According to evGW@r2SCAN, chalcopyrite BCuSe2 [#122] has a calculated maximum bandgap in the neighbourhood of the Fermi energy of 2.031 eV and a calculated energy gap between occupied and unoccupied states of 2.031 eV.
At the HISS level, AuLa2Pd4Sb3 [#21] shows a density of states within about 0.4 eV of the Fermi energy of 0.286 states/eV per atom.
According to PBEsol+DMFT, a (0001)-oriented surface of As3BaMn3 [#176] (10.2 Å film) has a max. long-lived d moment (PM state) of 1.153 Bohr magnetons, a maximum instantaneous local moment of a d shell of 2.276 Bohr magnetons and a quasiparticle mass renormalization of 2.234.
According to HSEsol, Ti4CoNiAl5 [Pm] has a calculated energy gap of 0.0 eV.
At the vdW-DF-C09 level, ScZn2 [P63/mmc] (remark: doubtful: it includes the strain energy of another functional's geometry) shows an E_f of -0.4 eV/atom.
At the MS-B86bl level, Ba5Ca2Sr3Zn2 [#44] (remark: doubtful: it includes the strain energy of another functional's geometry) shows a ΔE_mix vs. P4/mmm Ba4CaZn and P4/mmm Sr4CaZn of -2.670 meV/atom.
At the RPA@PBEsol level, CdMnPdTi [#47] (remark: doubtful: it includes the strain energy of another functional's geometry) shows a ΔE_mix vs. P4/mmm TiMn2Cd and P4/mmm TiPd2Cd of 5.668 meV/atom.
According to DFT-LDA, a (110)-oriented surface of Au2MgY [#123] (9.6 Å film) (remark: doubtful: it includes the strain energy of another functional's geometry) has a surface formation energy of 1.1 J/m^2.
At the r2SCAN meta-GGA level, a Cr_Zr center in OZr3 [#182] (1 in 18) shows a substitution energy of 1.6 eV.
According to DFT (PBEsol), C3TaTi2 [#164] has a density of states within about 0.4 eV of the Fermi energy of 0.256 states/eV per atom.
At the DFT (PBEsol) level, the (101) surface of La5Cu4Zn [P4/mmm] (3.5 Å film) shows an electron work function of 2.8 eV.
According to DFT (PBEsol), P2Sb2ScZr3 [#8] has a density of states within about 0.4 eV of the Fermi energy of 0.497 states/eV per atom.
At the DFT (PBEsol) level, HfGeO4 [I41/amd] shows a θD from the mean sound velocity of 508.2 K.
At the r2SCAN meta-GGA level, a (10-10)-oriented surface of In2Rh [#189] (6.4 Å film) shows a calculated energy gap of 0.0 eV.
According to r2SCAN meta-GGA, a neutral Ti-on-Ni antisite in TiRuNiAl [F-43m] (32-atom cell) has an average outward breathing displacement of the defect's nearest neighbours of 0.046 Å and a greatest distance moved by any host atom of 0.066 Å.
At the HISS level, a (100)-oriented surface of GdFeO3-type bismuth manganese trioxide (8.4 Å film) (remark: doubtful: this k-mesh is coarse for a metal) shows an E_vac − E_VBM of 6.3 eV.
According to HSE06 hybrid DFT, a (110)-oriented surface of AlF6NaTl2 [#225] (8.8 Å film) has an E_vac − E_VBM of 7.5 eV.
According to r2SCAN+rVV10, the (001) surface of PbTe2 [Pa-3] (3.8 Å film) has a surface formation energy of 0.4 J/m^2.
At the rMS-RPBEl level, a (10-11)-oriented surface of CHf2N4 [#164] (11.3 Å film) shows a conduction band minimum below the vacuum level of 2.5 eV.
At the DFT-LDA level, Ge9Si2Sn5 [#8] shows a density of states within about 0.4 eV of the Fermi energy of 0.083 states/eV per atom.
At the optB86b-vdW level, a Mn_Zn center in AlTe4Zn2 [#111] (1 in 8) (remark: doubtful: it includes the strain energy of another functional's geometry) shows a substitution energy of 0.6 eV.
According to PET-MAD-S 1.6 (machine-learned potential), a (110)-oriented surface of In2PdSc [#12] (11.2 Å film) has a surface formation energy of 1.1 J/m^2.
At the PET-MAD-S 1.6 (machine-learned potential) level, Mg2Sn5 [#127] shows a V/N of 25 Å³ per atom.
According to r2SCAN+rVV10, Ir substituting for Pt in PtPd6Au [P4/mmm] (1 in 4) has a substitution energy of 0.6 eV.
At the MS0 level, Ba5CaMg4 [#123] shows a density of states within about 0.2 eV of the Fermi energy of 1.038 states/eV per atom.
According to DD-r2SCANH, a neutral Va_Sb center in Cd2O6SbY [#146] (40-atom cell) has a calculated energy gap between occupied and unoccupied states of 2.024 eV, a total spin moment per cell of 5 Bohr magnetons and a largest local spin magnetic moment μ_spin of 0.859 Bohr magnetons.
According to SG4, a (10-10) film of TiNbNi2Zn2 (about 15 Å thick) has a density of states within about 0.2 eV of the Fermi energy of 0.747 states/eV per atom.
At the HSE06 hybrid DFT level, a Re_Nb center in delta′-niobium(III) nitride [#194] (1 in 18) shows a density of states within about 0.4 eV of the Fermi energy of 0.097 states/eV per atom.
At the PET-OMat-S (machine-learned potential) level, La6Li3MgSr2 [#107] shows a V/N of 35 Å³ per atom.
At the SevenNet-l3i5 (machine-learned potential) level, a (10-10)-oriented surface of Co3VZr2 [#194] (13.0 Å film) shows a surface formation energy of 1.9 J/m^2.
According to HSE06 hybrid DFT, a (001)-oriented surface of GaInTe3 [#14] (16.6 Å film) has a calculated minimum vertical band gap of 1.523 eV.
At the DFT (PBEsol) level, CdHgMg2Te4 [#82] shows a B0 of 39 GPa.